With rev-vdW-DF2//r²SCAN+rVV10, we obtain for the reaction Ru(tmm)(CO)3 → Ru(tmm)(CO)2* + CO* (Ru(tmm)(CO)3 = tricarbonyl(trimethylenemethane)ruthenium) at a full inhibitor layer of acetylacetone (enol) (bound by Hacac → C5H7O2* + ½ H2; 2.5 per nm²) on bare Ru(0001) (1.57 nm² cell) (remark: not checked against measurements; the inhibitors move aside, over an unknown barrier; the top may be a constrained point on the way into the layer) a transition-state energy relative to the separated reactants of 0.59 eV and a change in transition-state energy on inhibition, inhibited minus uninhibited, most favourable site on each surface of 3.93 eV.